Computed values

We ran HSE06 on the point defect Zr<sub>Al</sub> in sapphire (aluminum oxide) (charge -1, spin 1, about C3 symmetry, nucleus: Al with 6 O at 1.82 to 2.01 Å, 3.45 Å from the atom with the most spin, mean of 3 alike) (remark: the isotropic part lacks core polarization) and found that its ²⁷Al principal hyperfine constant A<sub>ii</sub> (smallest in magnitude) is 8.53 MHz, its aluminum-27 A-tensor principal value ranked second by magnitude is 8.68 MHz and its principal ²⁷Al hyperfine coupling of largest magnitude is 10.5 MHz.
When the point defect C<sub>i</sub> in 2H-aluminum nitride (charge +3, spin 1/2, about C3v symmetry, nucleus: Al with 3 N at 1.83 to 1.85 Å, 3.86 Å from the atom with the most spin, mean of 3 alike) is calculated with HSE06 (remark: this charge is never the stable one; a lower, rearranged state exists; the isotropic part lacks core polarization), the ²⁷Al principal hyperfine constant A<sub>ii</sub> (smallest in magnitude) is 2.86 MHz, the aluminum-27 A-tensor principal value ranked second by magnitude is 2.97 MHz and the principal ²⁷Al hyperfine coupling of largest magnitude is 5.87 MHz.